{"formula": "Sr4CoRe2O12", "sg": "R-3m, #166", "xc": "r2SCAN+U", "calculated bandgap [eV]": 1.47}
{"formula": "MnSb2F12", "sg": "P-1", "xc": "r2SCAN+U+rVV10", "calculated bandgap [eV]": 3.50}
{"formula": "MoO3", "sg": "Pnma, #62", "xc": "r2SCAN", "calculated bandgap [eV]": 2.09, "expt.": "band gap 2.9 eV (direct)"}
{"formula": "Tl2Pb(SeO4)2", "sg": "R-3m, #166", "xc": "r2SCAN+rVV10", "calculated bandgap [eV]": 3.93}
{"formula": "NaCl-type PrP", "xc": "r2SCAN+rVV10", "remark": "4f levels left out", "calculated bandgap [eV]": 0.00}
{"formula": "BaFeTeO6", "sg": "P312", "xc": "r2SCAN+U", "calculated bandgap [eV]": 0.41}
{"formula": "Sr(BH4)2", "sg": "Pbcn, #60", "xc": "r2SCAN", "calculated bandgap [eV]": 6.31}
{"formula": "vasilite (Pd16S7)", "xc": "r2SCAN", "calculated bandgap [eV]": 0.00, "expt.": "band gap 0 eV (cubic, a metal, no gap)"}
{"formula": "Na4ReO4N", "sg": "I4, #79", "xc": "r2SCAN", "calculated bandgap [eV]": 2.97}
{"formula": "TlCdBr3", "sg": "Pnma, #62", "xc": "r2SCAN+rVV10", "calculated bandgap [eV]": 3.12}
{"formula": "Ba2HoCu3O6", "sg": "P4/mmm", "xc": "r2SCAN", "remark": "4f levels left out", "calculated bandgap [eV]": 0.17}
{"formula": "maslovite (BiPtTe)", "xc": "r2SCAN+rVV10", "calculated bandgap [eV]": 0.00, "expt.": "BiPtTe (pyrite type): band gap 0 eV (a metal, no gap)"}
{"formula": "AgFeF4", "sg": "Cmcm, #63", "xc": "r2SCAN+U", "calculated bandgap [eV]": 1.92}
{"formula": "Sr2Pt3O8", "sg": "R-3m, #166", "xc": "r2SCAN", "calculated bandgap [eV]": 0.99}
{"formula": "CrN2", "sg": "P6_3/mmc, #194", "xc": "r2SCAN", "calculated bandgap [eV]": 0.75}
{"formula": "NaFe(SeO4)2", "sg": "C2/m, #12", "xc": "r2SCAN+U", "calculated bandgap [eV]": 2.52}